First-principles data

compound & space group & case & theory & remark & apparent carrier density from the size of the mean Hall coefficient at 295 K [×10²² cm⁻³] & Hall mobility at 295 K per nm of mean free path [cm²/(V s)] \\
\hline
ScCu$_4$Sn & F$\bar{4}$3m & at the r2SCAN equilibrium geometry & r2SCAN + Boltzmann transport with a constant mean free path & this method missed its lab check; the lattice has imaginary phonons at 295 K in one or more functionals & 2.71 & 1.85 \\
Sr$_4$Bi$_3$ & I$\bar{4}$3d & at the r2SCAN equilibrium geometry & HSE06 + Boltzmann transport with a constant mean free path & the same calculation in r2SCAN missed its lab check; without dispersion, so weakly bound layers or chains may lie too far apart & 0.381 & 4.05 \\
CaPtAs & I41md & r2SCAN structure & r2SCAN with spin–orbit coupling + Boltzmann transport with a constant mean free path & the same calculation in r2SCAN missed its lab check; so anisotropic that a polycrystal's value can lie far from the mean & 1.42 & 1.82 \\
Rh$_5$Ge$_3$ & Pbam & r²SCAN geometry, c < a < b setting & LAK + Boltzmann transport with a constant mean free path & the same calculation in r2SCAN missed its lab check & 7.17 & 0.438 \\
AuCd-type MoPt & - & at the r2SCAN equilibrium geometry, lattice constants ordered b < a < c & PBEsol + Boltzmann transport with a constant mean free path & the same calculation in r2SCAN missed its lab check; so anisotropic that a polycrystal's value can lie far from the mean & 4.99 & 1.34 \\
TiReSi & P$\bar{6}$2m & at the r2SCAN equilibrium geometry & HSE06 + Boltzmann transport with a constant mean free path & the same calculation in r2SCAN missed its lab check; so anisotropic that a polycrystal's value can lie far from the mean & 0.545 & 3.13 \\
Sr$_2$Cu$_6$P$_5$ & I4/mmm & at the r2SCAN equilibrium geometry & r2SCAN with spin–orbit coupling + Boltzmann transport with a constant mean free path & the same calculation in r2SCAN missed its lab check & 0.540 & 3.74 \\
BaIrP & P2$_1$3 & at the r2SCAN equilibrium geometry & PBEsol + Boltzmann transport with a constant mean free path & the same calculation in r2SCAN missed its lab check & 0.660 & 2.48 \\